First-principles data

[r2SCAN] Bi4CrTe7 [#12], +1.6% biaxial strain in the (010) plane: mean density of states in a window of roughly ±0.4 eV centred on E_F = 0.171 states/eV per atom, spin polarization near E_F = 85.27 %, highest spin magnetic moment among all atomic sites = 3.847 Bohr magnetons, energy relative to the unstrained structure = 2.421 meV per atom, mean in-plane stress (negative in compression) = 0.679 GPa
[SevenNet-l3i5 (machine-learned potential)] Na2LiF4 [#227]: longitudinal wave velocity of the polycrystalline aggregate = 4.376 km s⁻¹, shear sound speed (polycrystalline) = 1.690 km s⁻¹, Debye temperature from elastic constants = 239.8 K
[HSE06] Al3Au4La [#123]: compression modulus = 100 GPa
[BEEF-vdW] NdSb2O4Cl [#123]: formation energy from the elements = -2.03 eV per atom
[HSEsol+SOC] CaOF [#12]: m_e* = 0.96 m₀
[BEEF-vdW] CuAgSe6 [#12] (remark: doubtful: it includes the strain energy of another functional's geometry): formation energy from the elements = 0.04 eV per atom
[r2SCAN] Ni2YB2 [#70], +1% uniaxial strain along [001]: cell parameter a = 5.776 Å, b = 9.042 Å, unit-cell edge length c = 9.385 Å, density = 6.177 g/cm3, average nearest-neighbour interatomic distance = 2.115 Å, shortest center-to-vertex distance in the Y coordination polyhedron = 2.826 Å
[MS2] SnBaLi2STeSe2 [#8]: calculated band-gap energy = 1.88 eV